DFT results

G0W0@r2SCAN (with r2SCAN's spin-orbit coupling added) predicts that AlGaK2Te4 (No. 121) has a computed Eg^dir (G0W0+SOC) of 3.14 eV and a smallest vertical gap minus band gap by single-shot GW including spin-orbit effects of 0.48 eV. G0W0@r2SCAN (with r2SCAN's spin-orbit coupling added) predicts that SnMgNa5Sb (No. 187) has a computed Eg^dir (G0W0+SOC) of 0.65 eV and a smallest vertical gap minus band gap by single-shot GW including spin-orbit effects of 0.00 eV.